{"formula": "TiVSi", "sg": "P4/nmm", "xc": "PBEsol", "near-Fermi-level density of states (DOS, window half-width ≈ 0.4 eV) [states/eV per atom]": 0.600}
{"formula": "MgCd3Hg4Te8", "sg": "Pm", "case": "neutral Te vacancy (site 6 of 8), 32-atom cell", "xc": "r2SCAN", "mean outward displacement of first-shell atoms from the defect site [Å]": -0.062, "maximum host-atom displacement [Å]": 0.942}
{"formula": "ZnZr₅", "sg": "P4/mmm", "xc": "PBEsol", "V/N [A^3/atom]": 21}
{"formula": "BaTeSe(100)", "sg": "Imm2", "case": "8.7 Å thick film", "xc": "PBEsol", "near-Fermi-level density of states (DOS, window half-width ≈ 0.2 eV) [states/eV per atom]": 0.217}
{"formula": "PdNiZn5", "sg": "P4/mmm", "case": "Fe substituting for Ni, 1 in 4", "xc": "r2SCAN", "remark": "doubtful", "total spin magnetic moment of the cell [Bohr magnetons]": 2.361}
{"formula": "PdF₂ (palladium difluoride)", "sg": "Pa-3", "case": "Sb at the Pd position (Sb_{Pd}), 1-in-8 replacement", "xc": "rMS-RPBEl", "remark": "doubtful: it includes the strain energy of another functional's geometry", "substitution energy [eV]": -4.2}
{"formula": "AlP (aluminum monophosphide)", "sg": "P4₂/mnm", "case": "(001) surface, 11.7 Å thick film", "xc": "WC", "remark": "doubtful: it includes the strain energy of another functional's geometry", "surface formation energy [J/m^2]": 0.9}
{"formula": "SnCuSb₂", "sg": "I-42d", "xc": "EV93", "near-Fermi-level density of states (DOS, window half-width ≈ 0.4 eV) [states/eV per atom]": 0.470}